Simulation summary

| Formula | Symmetry | Case | Method | Remark | Result |
|---|---|---|---|---|---|
| Li2Nb2Se3S | P3m1 | (11-20) surface, 6.9 Å film | DFT (r2SCAN) | doubtful: the gap is so narrow that the bands may be crossed or inverted | calculated band-gap energy 0.05 eV |
| Sc4Rh2AuCu | R-3m | (10-10) surface, 5.3 Å film | hybrid DFT (HSE06) | doubtful: it includes the strain energy of another functional's geometry | surface energy 1.51 J m⁻² |